compound; symmetry; method; remark; result
tetragonal ordered ZnSe0.5S0.5; P-4m2; PET-OMAD-S+D3(BJ) (machine-learned potential); -; volume 20 Å³/atom
orthorhombic ordered In0.5Ga0.5P0.5As0.5; Pmm2; DFT-PBE; doubtful: the gap is so narrow that the bands may be crossed or inverted; calculated band gap 0.1 eV